Computed values

r2SCAN gives the tin oxide SnO [P212121, #19] a magnetic moment of 0.00 μ_B/atom. r²SCAN+rVV10 predicts that intermetallic Hf5AuBi2 [Pnma, #62] has a magnetic moment of 0.00 μ_B/atom. r2SCAN gives CaB2C14 [Cmm2] a magnetic moment of 0.00 μ_B/atom. r2SCAN predicts that NaNi4O5 [P-1] has a magnetic moment of 0.00 μ_B/atom. r²SCAN+rVV10 gives RbCuTeS3 [P21/c, #14] a magnetic moment of 0.00 μ_B/atom. r2SCAN gives AgCuGa2Se4 [I-4] a magnetic moment of 0.00 μ_B/atom. PBEsol gives Sc2CrC3 [P63/mmc] (remark: the magnetic order is undecided) a magnetic moment of 0.00 μ_B/atom. r2SCAN predicts that the zinc gallium aluminum arsenide ZnGa3Al2As6 [P31m, #157] has a magnetic moment of 0.00 μ_B/atom. r²SCAN+rVV10 gives the magnesium hafnium nitride MgHfN2 [R-3m, #166] a magnetic moment of 0.00 μ_B/atom. r²SCAN+rVV10 gives the magnesium boride MgB7 [Imma, #74] a magnetic moment of 0.00 μ_B/atom. r2SCAN gives intermetallic TmZr3 [P63/mmc, #194] (remark: 4f moments left out) a magnetic moment of 0.00 μ_B/atom. r²SCAN+rVV10 gives the barium mercury telluride BaHg2Te3 [P-62m, #189] a magnetic moment of 0.00 μ_B/atom.